{"formula": "EuTiO3Cl", "sg": "C2/m", "case": "at 600 K", "xc": "r²SCAN", "frequency below which heat is carried in 100 nm grains (50%) [cm-1]": 70, "frequency below which heat is carried in 100 nm grains (90%) [cm-1]": 335}
{"formula": "triclinic BaSr2Ge3O9", "sg": "P-1, No. 2", "case": "at 300 K", "xc": "r²SCAN", "frequency below which heat is carried in 100 nm grains (50%) [cm-1]": 50, "frequency below which heat is carried in 100 nm grains (90%) [cm-1]": 200}
{"formula": "melilite-type Sr2ZnGe2OS6", "case": "at 300 K", "xc": "r²SCAN", "frequency below which heat is carried in 100 nm grains (50%) [cm-1]": 43, "frequency below which heat is carried in 100 nm grains (90%) [cm-1]": 117}
{"formula": "rhombohedral GaCrF6", "sg": "R-3, No. 148", "case": "at 600 K", "xc": "r2SCAN+U", "frequency below which heat is carried in 100 nm grains (50%) [cm-1]": 94, "frequency below which heat is carried in 100 nm grains (90%) [cm-1]": 272}
{"formula": "rhombohedral Cd5Te4S", "sg": "R3m, No. 160", "case": "at 300 K", "xc": "r2SCAN+rVV10", "frequency below which heat is carried in 100 nm grains (50%) [cm-1]": 31, "frequency below which heat is carried in 100 nm grains (90%) [cm-1]": 84}
{"formula": "monoclinic Ni2Si(P2O7)2", "sg": "C2/c, No. 15", "case": "at 600 K", "xc": "r2SCAN+U", "frequency below which heat is carried in 100 nm grains (50%) [cm-1]": 75, "frequency below which heat is carried in 100 nm grains (90%) [cm-1]": 506}
{"formula": "trigonal YAg2ScO4", "sg": "P-3m1, No. 164", "case": "at 300 K", "xc": "r²SCAN", "frequency below which heat is carried in 100 nm grains (50%) [cm-1]": 113, "frequency below which heat is carried in 100 nm grains (90%) [cm-1]": 265}
{"formula": "Ba3Sb2S7", "sg": "C2/c", "case": "at 600 K", "xc": "r2SCAN+rVV10", "frequency below which heat is carried in 100 nm grains (50%) [cm-1]": 29, "frequency below which heat is carried in 100 nm grains (90%) [cm-1]": 63}
{"formula": "tetragonal AgAlSiSe4", "sg": "I-4, No. 82", "case": "at 600 K", "xc": "r2SCAN+rVV10", "frequency below which heat is carried in 100 nm grains (50%) [cm-1]": 35, "frequency below which heat is carried in 100 nm grains (90%) [cm-1]": 120}
{"formula": "LiCaAs", "sg": "Pnma", "case": "at 300 K", "xc": "r²SCAN", "frequency below which heat is carried in 100 nm grains (50%) [cm-1]": 90, "frequency below which heat is carried in 100 nm grains (90%) [cm-1]": 144}
{"formula": "tetragonal KNaSmNbO5", "sg": "P4/nmm, No. 129", "case": "at 300 K", "xc": "r²SCAN", "frequency below which heat is carried in 100 nm grains (50%) [cm-1]": 61, "frequency below which heat is carried in 100 nm grains (90%) [cm-1]": 378}
{"formula": "monoclinic Na3AlH6", "sg": "P2_1/c, No. 14", "case": "at 300 K", "xc": "r²SCAN", "frequency below which heat is carried in 100 nm grains (50%) [cm-1]": 70, "frequency below which heat is carried in 100 nm grains (90%) [cm-1]": 187}